Calculated properties

La2Cu2Se3S (space group P21) | r²SCAN | formation energy: -1.59 eV per atom
C1 Cu1 K1 O3 (space group C2/m, #12) | r²SCAN | formation energy: -1.45 eV per atom
Ba2 Bi2 O7 (space group R$\bar{3}$m, #166) | r2SCAN+rVV10 | formation energy: -1.84 eV per atom
Ca1 Ir1 La1 Sn1 (space group Pnma, #62) | r²SCAN | formation energy: -0.61 eV per atom
Ba2 Li1 Sn1 (space group Pnma, #62) | r²SCAN | formation energy: -0.51 eV per atom
Ca7 Co4 N12 Na5 (space group Pm, #6) | r²SCAN | formation energy: -0.50 eV per atom
InTh5Te4 (space group P2/m), no spin | r2SCAN+rVV10 | formation energy: -1.07 eV per atom
Bi1 K1 Nb1 O6 Rb1 (space group Pc, #7) | r²SCAN | formation energy: -1.97 eV per atom
Sc5 Se4 Te4 (space group C2/m, #12) | r2SCAN+rVV10 | formation energy: -1.57 eV per atom
N3 O2 Zr8 (space group C2/m, #12) | r²SCAN | formation energy: -1.80 eV per atom
Ba1 N2 Sn1 (space group P2$_{1}$2$_{1}$2$_{1}$, #19) | r2SCAN+rVV10 | formation energy: -0.53 eV per atom
Ac1 Be1 Ge1 (space group P6$_{3}$/mmc, #194) | r²SCAN | formation energy: -0.59 eV per atom
ordered Ba$_{0.75}$Sr$_{0.25}$O (space group R$\bar{3}$m, #166) | r²SCAN | formation energy: -2.80 eV per atom
Ag1 N8 Na7 O8 Si8 (space group P1, #1) | r2SCAN+rVV10 | formation energy: -1.87 eV per atom
Ir2 Li1 O4 (space group Fd$\bar{3}$m, #227) | r²SCAN | formation energy: -1.03 eV per atom
CaCo3O6 (space group Cmcm) | r²SCAN | formation energy: -1.74 eV per atom